Calculated properties

DFT-HSE06 predicts that the (110) face of Ni2AgCu5 (Pmm2) (6.2 Å film) has a work function of 4.61 eV.

v2-sregTM gives a slab model of the (10-10) surface of RhIn2 (about 13 Å thick, with Al for the outermost In) a work function of 4.42 eV.

DFT-r2SCAN predicts that the (100) face of HfCo4As2 (P42/mnm) (10.4 Å film) (remark: doubtful) has a work function of 4.65 eV.

DFT-r2SCAN predicts that the (001) face of MgRh2Si (Cmcm) (17.5 Å film) has a work function of 3.94 eV.

r2SCAN+rVV10 predicts that the (100) face of TiV6Mn2 (C2/m) (13.2 Å film) has a work function of 4.23 eV.

DFT-PBEsol predicts that the (010) face of IrPdSi2 (Pmc21) (18.2 Å film) (remark: doubtful) has a work function of 4.39 eV.

DFT-r2SCAN predicts that the (110) surface of Pd2ZnIn (Fm-3m) (8.9 Å film) has a work function of 4.69 eV.

DFT-HSE06 predicts that the (11-20) face of ZrNb3C3 (R3m) (7.9 Å film) has a work function of 3.31 eV.

DFT-r2SCAN predicts that the (100) face of BaAu2ZnIn (I-4m2) (6.7 Å film) has a work function of 3.38 eV.

DFT-PBEsol gives a slab model of the (0001) surface of V2Ru (about 13 Å thick ({111} on the underlying cubic axes), with Nb for the outermost V) a work function of 3.52 eV.

DFT-PBEsol predicts that a (10-10) film of Y3PSe2 (about 14 Å thick ({211} on the underlying cubic axes), with Sc for the outermost Y) has a work function of 3.64 eV.

r2SCAN+D3(BJ)-ATM predicts that the (0001) surface of Ag3ZnIn3 (P63/mmc) (4.5 Å film) has a work function of 3.97 eV.

r2SCAN+SOC predicts that the (001) face of Zr3NbN3 (Cmcm) (6.9 Å film) has a work function of 2.96 eV.

DFT-HSE06 gives a slab model of the (100) surface of Hf3Al2 (about 11 Å thick, with Ga for the outermost Al) a work function of 3.85 eV.

DFT-r2SCAN gives the (100) surface of CdIn2GeAs4 (I-42m) (12.0 Å film) a work function of 3.92 eV.

DFT-r2SCAN predicts that the (100) face of CoNiSi4 (Pmmn) (7.5 Å film) has a work function of 5.10 eV.

r2SCAN+SOC predicts that the (100) face of RhPt3 (I4/mmm) (7.8 Å film) has a work function of 5.51 eV.

HISS gives the (100) face of FeIr2Ni8 (C2/m) (12.3 Å film) (remark: doubtful: the run may have ended in a false, metastable or unconverged electronic or spin state) a work function of 4.48 eV.

SG4 gives the (110) surface of V3Cr (P4/mmm) (6.2 Å film) a work function of 4.79 eV.

DFT-HSE06 predicts that the (100) face of LaRuNAs (P4/nmm) (8.1 Å film) has a work function of 3.14 eV.

DFT (LDA) predicts that the (010) face of RuPSe (P21/c) (11.8 Å film) has a work function of 5.01 eV.

DFT (LDA) predicts that the (110) surface of ScHfN2 (P4/mmm) (6.7 Å film) has a work function of 2.34 eV.

DFT-r2SCAN predicts that the (001) face of coldwellite (Pd3Ag2S) (7.2 Å film) has a work function of 4.79 eV.

DFT-HSE06 gives the (10-11) face of SrLa2 (P-3m1) (15.5 Å film) a work function of 2.64 eV.